Computed values

- amorphous H12Si108 (a-Si:H, 10 at.% H), one Kr atom, site of lowest insertion energy in one supercell, nearest atom of the unperturbed glass 2.83 Å from its center, tightest contact Kr–Si 3.01 Å: r2SCAN+rVV10 (remark: not checked against measurements; a learned potential made the glass) solution energy E_sol (gas-phase reference, negative = bound) 0.88 eV, zero-point vibrational energy (ZPVE) correction to the solution energy 0.02 eV
- TaN in P-62m, #189, hafnium-for-tantalum substitution, most stable of the symmetry-inequivalent sites: optB86b-vdW on r2SCAN geometries (remark: not checked against measurements; may not be converged with the cell's size) heat of solution of hafnium (references: bulk Hf and bulk Ta) -1.43 eV
- NiAl in Pm-3m, Be on Ni's site: RPBE on r2SCAN geometries (remark: not checked against measurements) heat of solution of beryllium (references: bulk Be and bulk Ni) 1.34 eV
- rhodium interstitial in amorphous HfAl2O5, charge state q = +2, electron chemical potential at midgap, average over the cells' most stable sites: PBEsol on r2SCAN geometries (remark: not checked against measurements; a learned potential made the glass; the glass settled further in some cells) solution energy referenced to bulk Rh 3.30 eV, solution energy relative to a free Rh atom -3.38 eV
- ZrN in Fm-3m, #225, bound B–vacancy pair, with the vacancy on the N site,, B–Zr coordination number 6, E_f(V_N) included, reference states: rhombohedral α-B and elemental N: PBEsol on rescaled r2SCAN geometries (remark: not checked against measurements) solution energy without ZPE correction 2.60 eV
- RuSi in Pm-3m, #221, vanadium-for-ruthenium substitution: RPBE on r2SCAN geometries (remark: not checked against measurements; the lone guest isn't fully relaxed) heat of solution of vanadium (references: bulk V and bulk Ru) 1.01 eV
- IrAl in Pm-3m, #221, bismuth-for-iridium substitution: RPBE on r2SCAN geometries (remark: not checked against measurements; may not be converged with the cell's size) heat of solution of bismuth (references: bulk Bi and bulk Ir) 6.09 eV
- NbC in Fm-3m, Si on Nb's site: PBEsol on r2SCAN geometries (remark: not checked against measurements; the ideal crystal is unstable in this method) heat of solution of silicon (references: bulk Si and bulk Nb) 3.17 eV
- Nb2O5 in the amorphous state, one H2O molecule, site of lowest insertion energy in one supercell, nearest atom of the unperturbed glass 2.54 Å from its center, tightest contact H–O 1.55 Å: rev-vdW-DF2 on r2SCAN+rVV10 geometries (remark: not checked against measurements; a learned potential made the glass; for the intact gas, which may also react with the glass) solution energy E_sol (gas-phase reference, negative = bound) -1.38 eV
- MoSi2 in I4/mmm, #139, chromium-for-molybdenum substitution, chemical potentials bounded by the elemental phases or spontaneous vacancy formation, competing compounds not considered: optB86b-vdW on r2SCAN geometries (remark: not checked against measurements; may not be converged with the cell's size) dissolution energy of Cr from bulk Cr (Mo-rich) 0.62 eV, dissolution energy of Cr from bulk Cr (Si-rich) -0.76 eV
- interstitial Co atom in low-density a-SiO2, for q = 0, averaged over cells with only the lowest-energy site of each counted: r2SCAN+rVV10 on r2SCAN geometries (remark: not checked against measurements; the glass is a bond-switching model) solution energy referenced to bulk Co 3.46 eV, solution energy relative to a free Co atom -1.43 eV
- NbSi2 in P6222, Be on Nb's site: RPBE on r2SCAN geometries (remark: not checked against measurements) heat of solution of beryllium (references: bulk Be and bulk Nb) 3.59 eV
- Ti3SiC2 in P63/mmc, #194, indium-for-titanium substitution, most stable of the symmetry-inequivalent sites: optB86b-vdW on r2SCAN geometries (remark: not checked against measurements) heat of solution of indium (references: bulk In and bulk Ti) 4.56 eV
- x = 1.75 composition of a-SiOₓ modeled by Si40O70, one NH3 molecule, site of lowest insertion energy in one supercell, nearest atom of the unperturbed glass 2.69 Å from its center, tightest contact N–Si 2.46 Å: rev-vdW-DF2 on r2SCAN+rVV10 geometries (remark: not checked against measurements; the glass is a bond-switching model) solution energy E_sol (gas-phase reference, negative = bound) -0.67 eV
- Ti2AlN in P63/mmc, #194, manganese-for-nitrogen substitution: RPBE on r2SCAN geometries (remark: not checked against measurements) Mn impurity formation energy, referenced to bulk Mn and N2 7.12 eV
- Ni3Si in Pm-3m, #221, zirconium-for-silicon substitution, chemical potentials bounded by the elemental phases or spontaneous vacancy formation, competing compounds not considered: PBEsol on r2SCAN geometries (remark: not checked against measurements) dissolution energy of Zr from bulk Zr (Ni-rich) -1.14 eV, dissolution energy of Zr from bulk Zr (Si-rich) 0.98 eV
- ZrB2 in P6/mmm, Fe on B's site: DFT-r2SCAN (remark: not checked against measurements; may not be converged with the cell's size) heat of solution of iron (references: bulk Fe and bulk B) 4.28 eV
- TiSi2O6 in the amorphous state, one NO molecule, site of lowest insertion energy in one supercell, nearest atom of the unperturbed glass 2.58 Å from its center, tightest contact N–Ti 2.45 Å: rev-vdW-DF2 on r2SCAN+rVV10 geometries (remark: not checked against measurements; a learned potential made the glass; the search can miss sites where the gas takes an electron or reacts) solution energy E_sol (gas-phase reference, negative = bound) -0.39 eV
- an extra Rh atom in amorphous Hf2Si2O5N2, charge +2, Fermi level at mid-gap, mean over cells' lowest sites: r2SCAN+rVV10 on r2SCAN geometries (remark: not checked against measurements; a learned potential made the glass) solution energy referenced to bulk Rh 2.74 eV, solution energy relative to a free Rh atom -3.05 eV
- TiSi2 in Cmcm, #63, bound Br–vacancy pair, with the vacancy on the Ti site,, Br neighboring 8 Si, incl. Ti vacancy formation, μ_Br from HBr with H2 as product, μ_Ti from pure Ti: RPBE on rescaled r2SCAN geometries (remark: not checked against measurements) solution energy without ZPE correction 7.31 eV, E_sol incl. r2SCAN ZPE 7.32 eV
- interstitial Sc in fluorinated silica glass (SiOF) containing 7% F, charge state q = +2, electron chemical potential at midgap, average over the cells' most stable sites: PBEsol on r2SCAN geometries (remark: not checked against measurements; the glass is a bond-switching model) solution energy referenced to bulk Sc 0.59 eV, solution energy relative to a free Sc atom -3.94 eV
- ScAl in Pm-3m, #221, iron-for-scandium substitution, chemical potentials bounded by the elemental phases or spontaneous vacancy formation, competing compounds not considered: DFT-r2SCAN (remark: not checked against measurements; may not be converged with the cell's size) dissolution energy of Fe from bulk Fe (Sc-rich) 1.45 eV, dissolution energy of Fe from bulk Fe (Al-rich) 0.46 eV
- Si-rich a-SiN:H with 13 at.% H (Si52N56H16 model), one He atom, site of lowest insertion energy in one supercell, nearest atom of the unperturbed glass 2.74 Å from its center, tightest contact He–H 2.75 Å: PBE0-D3(BJ) on r2SCAN+rVV10 geometries (remark: not checked against measurements; the glass is a bond-switching model) solution energy E_sol (gas-phase reference, negative = bound) -0.05 eV
- WN in Pm-3m, #221, germanium-for-tungsten substitution, chemical potentials bounded by the elemental phases or spontaneous vacancy formation, competing compounds not considered: PBEsol on r2SCAN geometries (remark: not checked against measurements) dissolution energy of Ge from bulk Ge (W-rich) 3.80 eV, dissolution energy of Ge from bulk Ge (N-rich) 2.71 eV
- Mo3Al in Pm-3n, #223, nickel-for-molybdenum substitution, chemical potentials bounded by the elemental phases or spontaneous vacancy formation, competing compounds not considered: RPBE on r2SCAN geometries (remark: not checked against measurements) dissolution energy of Ni from bulk Ni (Mo-rich) 1.04 eV, dissolution energy of Ni from bulk Ni (Al-rich) 0.73 eV
- an extra Au atom in amorphous Mo2C, relaxed from the largest voids, mean over sites: PBEsol on r2SCAN geometries (remark: not checked against measurements; a learned potential made the glass) solution energy referenced to bulk Au 2.05 eV
- RhAl in Pm-3m, #221, manganese-for-aluminum substitution, chemical potentials bounded by the elemental phases or spontaneous vacancy formation, competing compounds not considered: PBEsol on r2SCAN geometries (remark: not checked against measurements) dissolution energy of Mn from bulk Mn (Rh-rich) -0.60 eV, dissolution energy of Mn from bulk Mn (Al-rich) 1.33 eV
- Fe in Im-3m, #229, chlorine interstitial defect, FM, most stable site, Cl supplied by HCl with H2 evolved: PBEsol on rescaled RPBE geometries (remark: not checked against measurements; the small cell strains the interstitial, raising its energy) solution energy without ZPE correction 5.58 eV, dissolution energy with RPBE zero-point correction 5.60 eV
- PtAl2 in Fm-3m, #225, nickel-for-aluminum substitution, chemical potentials bounded by the elemental phases or spontaneous vacancy formation, competing compounds not considered: optB86b-vdW on r2SCAN geometries (remark: not checked against measurements) dissolution energy of Ni from bulk Ni (Pt-rich) 0.07 eV, dissolution energy of Ni from bulk Ni (Al-rich) 1.39 eV
- Ni2Al3 in P-3m1, #164, yttrium-for-nickel substitution: optB86b-vdW on r2SCAN geometries (remark: not checked against measurements) heat of solution of yttrium (references: bulk Y and bulk Ni) 3.17 eV
- Ti2AlC in P63/mmc, #194, chlorine interstitial defect, ground-state configuration, Cl adjacent to 2 Ti and 3 Al, for HCl reacting to give dissolved Cl and free H2: PBEsol on rescaled r2SCAN geometries (remark: not checked against measurements) solution energy without ZPE correction 1.52 eV, E_sol incl. r2SCAN ZPE 1.52 eV
- TiSi in Pnma, #62, bound S–vacancy pair, with the vacancy on the Ti site,, nearest neighbours of S: 1 Si, 4 Ti, off-lattice Si, with vacancy formation, S from H2S → H2 release, extracted Ti to elemental Ti: r2SCAN+rVV10 on rescaled r2SCAN geometries (remark: not checked against measurements) solution energy without ZPE correction 3.45 eV, E_sol incl. r2SCAN ZPE 3.37 eV